* C2H6Cd (P21/c, no. 14): optB86b-vdW m_e* 0.78 m0